DFT results

triclinic Zn2Cd4S3Te3 [P1], neutral cadmium vacancy (VCd) (site 2 of 4), 24-atom supercell by DFT-r2SCAN => calculated max. energy gap near E_F 0.826 eV, calculated energy separation between the highest filled and lowest empty states 0.000 eV
orthorhombic ZnCaSrPAs [Cmc21] by DFT-HSE06 => calculated max. energy gap near E_F 1.446 eV, calculated energy separation between the highest filled and lowest empty states 1.446 eV